Calculated properties

## Ru (0001), bare, reaction [C5H14NSi]* + Ta(NMe2)5 → NMe2* + [C5H14NSi]Ta(NMe2)4* (Ta(NMe2)5 = pentakis(dimethylamido)tantalum) at a full inhibitor layer of (dimethylamino)trimethylsilane (bound by SiMe3(NMe2) → SiC5H14N* + ½ H2; 1.9 per nm²), 1.57 nm² surface unit cell, gas-phase pressure of 10 Pa
transition-state theory on rev-vdW-DF2//r2SCAN+rVV10 results
remark: not checked against measurements; from a constrained structure, not a true saddle; with estimated vibrations
log10 of the rate constant of the reaction from the adsorbed state in s⁻¹ (250 °C): -22.5

## gaseous Ir(acac)(cod), 10 Pa in 100 Pa of N2, acac: acetylacetonate, cod: 1,5-cyclooctadiene
unimolecular rate theory on ωB97M(2)//PBE0-D3(BJ) results
remark: the same calculation in ωB97M-V missed its lab check on main-group rates; faster routes may be missing
log10 of an upper bound on the total one-step unimolecular decomposition rate in s⁻¹ (100 °C): -23.9
log10 of an upper bound on the total one-step unimolecular decomposition rate in s⁻¹ (200 °C): -14.2
log10 of an upper bound on the total one-step unimolecular decomposition rate in s⁻¹ (300 °C): -7.9
log10 of an upper bound on the total one-step unimolecular decomposition rate in s⁻¹ (400 °C): -3.5
temperature at which an upper bound on the total one-step unimolecular decomposition rate reaches 0.01 s⁻¹: 440 °C

## aqueous cleavage of the Si-C bond of Si(OH)3-CH2Cl (a cluster model of a low-k film, as made or after a plasma) by HF2⁻, 3 additional explicit water molecules, 1 M etchant, associative mechanism
ωB97M-V/C-PCM//B3LYP-D4 results
remark: this method missed its lab check; the change with temperature is unreliable
log10 of the Eyring rate per bond in s⁻¹ (80 °C, 1 mol/L of etchant): -7.0

## fluorinated α-phase Al2O3(0001) with 10.2 F per square nanometre, reaction Al* + 3 F* + 2 SiI4(g) → Al vacancy + AlFI2(g) + 2 SiFI3(g) at a top Al atom (originally bonded to 3 F and 3 O), restructured surface, 1.37 nm² supercell
rev-vdW-DF2//r2SCAN+rVV10 results
remark: r2SCAN+rVV10 missed its lab check on which materials etch; the starting site has a lower form; the surface has many rebuilt forms, and lower ones may exist
overall reaction energy per atom removed: 3.71 eV

## methylated amorphous SiO2 (a model of SiOCH), with 2.8 Si-CH3 and 1.4 OH per nm², carrying the product of O-H* + Ru(cymene)(chd) → O-Ru(cymene)(chd·H)*, reaction Ru(cymene)(chd·H)* + H2 → RuH(cymene)* + chd·H2, surface cell area 1.45 nm²
ωB97M-V//r2SCAN+rVV10 results
remark: not checked against measurements; one patch of a glass that a learned potential made; the slab may have a lower form
reaction energy (from the separated reactants to the adsorbed products): -0.09 eV
reaction energy (from the separated reactants to the separated products): 0.43 eV
desorption energy of the gaseous product: 0.52 eV

## model structure 3 for the SiO2-on-Si(001) system, Si atom (bonded to 1 H at 1.46 Å and 3 O at 1.62 to 1.64 Å; bonded to the added H; 1.9 Å into the amorphous SiO2 from the interface) at a regular Si-Si bond with added H (charge 0; spin moment 1 μB; 0.5 Å into the Si from the interface) in a stack
r2SCAN ΔSCF on HSE06 geometries results
remark: atoms' shifts narrowly missed their lab check; one small model of the interface; the mean of any spin-split line; the passivant doesn't stay bonded at the defect; the named bond stays whole, and another breaks; the frozen core made Si's shifts 12% too large in test molecules
core-level Si 2p binding-energy shift (relative to the same atom without the defect): 0.18 eV

## boron–carbon neutral-atom pair in isolation, lowest-energy state found, ratio of the interatomic potential to the unscreened nuclear repulsion
scalar-relativistic r2SCAN results
remark: not checked against measurements
screening function (0.05 Å apart): 0.737
screening function (0.07 Å apart): 0.664
screening function (0.1 Å apart): 0.576
screening function (0.125 Å apart): 0.516
screening function (0.15 Å apart): 0.462
screening function (0.2 Å apart): 0.368

## clean Ge(001)-2×1, reaction PH3(g) → PH2* + H* (dissociative adsorption; PH2 goes to the Ge atom and H to the Sn atom) at neighbouring atoms of two dimers in one row (bare Ge and bare Sn), 2.56 nm² cell
RPBE//r2SCAN+rVV10 results
remark: not checked against measurements
adsorption energy before reaction (negative if bound): -0.37 eV
reaction energy (from the separated reactants to the product): -0.22 eV

## monolayer MoS2 with F_S substitutions at a density of 8.6 nm⁻², 1.40 nm² supercell
r2SCAN+rVV10 results
remark: a rebuilt layer, which a real surface needn't reach
mean Bader charge before the modification (surface Mo bonded to 2 F of the added atoms): 1.33 e
mean Bader charge after the modification (surface Mo bonded to 2 F of the added atoms): 1.39 e
mean length of the intact back bonds to S before the modification (surface Mo bonded to 2 F of the added atoms): 2.403 Å
mean length of the intact back bonds to S after the modification (surface Mo bonded to 2 F of the added atoms): 2.407 Å

## SnO2 (P42/mnm) doped on the O site at an atomic ratio Br/(Br+O) of 3.12% (1.7×10²¹ cm⁻³), periodic array of neutral dopants, at the undoped r2SCAN lattice, site symmetry m, no spin-orbit coupling
TASK on r2SCAN geometries results
remark: the same calculation in HSE06 missed its lab check; another form is close in energy, and other methods may prefer it
rise of the absorption edge (undoped host with as many electrons in rigid bands): 1.736 eV
optical effective mass (undoped host with as many electrons in rigid bands): 0.458 m_e
unscreened plasma energy (undoped host with as many electrons in rigid bands): 2.28 eV

## amorphous oxide with a metal composition of In:Ga:Zn = 2:2:1, O atom (bonded to 1 In and 2 Ga at 1.85 to 2.16 Å), melt-quench model no. 1, without defects
LAK on r2SCAN geometries results
remark: such values missed their lab check; a learned potential made the glass
quadrupole coupling C_Q of ¹⁷O: 5.19 MHz

## gas-phase NH2⁺ formation via e⁻ + AlF2(NH2) → AlF2 + NH2⁺ + 2e⁻
ωB97M-V//ωB97X-D3(BJ) results
remark: not checked against measurements
thermochemical threshold energy at 0 K: 15.78 eV